Simulation summary

c-indium sesquioxide, Mg–Zr defect pair (Mg_{In}–Zr_{In}), charge +1, spin 1/2, on the In site with 6 O at a mean 2.18 Å and the In site with 6 O at a mean 2.19 Å, about C1 symmetry, nucleus: In with 6 O at 2.12 to 2.32 Å, 4.82 Å from the atom with the most spin by DD-PBE0 on HSE06 geometries => e²Qq/h of ¹¹⁵In -93.3 MHz, integrated spin magnetization in the atom's Voronoi volume 0.000 electrons